First-principles data

Task: estimate the PBEsol on HSE06 geometries result for a vacancy on the silicon sublattice (V_Si) in alpha-quartz SiO2 (P3221, No. 154) (charge -3, spin 1/2, about C1 symmetry, nucleus: Si with 4 O at 1.61 to 1.64 Å, 1.61 Å from the atom with the most spin) (remark: HSE06, which gave the structure, may spread the hole too far; the isotropic part lacks core polarization).
Answer: isotropic HFCC of ²⁹Si 32.0 MHz and ²⁹Si dipolar hyperfine coupling T (A∥ = a_iso + 2T) -1.83 MHz

Task: estimate the DD-PBE0 on HSE06 geometries result for the tin–zinc complex (Sn_Si–Zn_Si) in diamond cubic Si (charge -1, spin 1/2, about C3v symmetry, nucleus: Si with 4 Si at 2.35 to 2.36 Å, 7.67 Å from the atom with the most spin, mean of 3 alike) (remark: the isotropic part lacks core polarization).
Answer: isotropic HFCC of ²⁹Si -8.57 MHz and ²⁹Si dipolar hyperfine coupling T (A∥ = a_iso + 2T) -1.80 MHz

Q: What does r2SCAN on HSE06 geometries give for the aluminum–hydrogen complex (Al_Si–H_i) in 4H-SiC (P63mc, No. 186) (4H polytype, charge -1, spin 1/2, on the quasi-cubic site of Si, about Cs symmetry, nucleus: Si with 4 C at 1.89 to 1.91 Å and 1 H at 2.02 Å, 2.02 Å from the atom with the most spin) (remark: this charge is never the stable one; the isotropic part lacks core polarization)?
A: The isotropic HFCC of ²⁹Si is -27.6 MHz and the ²⁹Si dipolar hyperfine coupling T (A∥ = a_iso + 2T) is 0.73 MHz.

Task: estimate the DD-PBE0 on HSE06 geometries result for a carbon interstitial (C_i) in β-Si3N4 (charge +3, spin 1/2, about Cs symmetry, nucleus: Si with 4 N at 1.67 to 1.89 Å and 1 C at 2.18 Å, 2.18 Å from the atom with the most spin, mean of 2 alike) (remark: the isotropic part lacks core polarization).
Answer: isotropic HFCC of ²⁹Si -10.9 MHz and ²⁹Si dipolar hyperfine coupling T (A∥ = a_iso + 2T) -0.60 MHz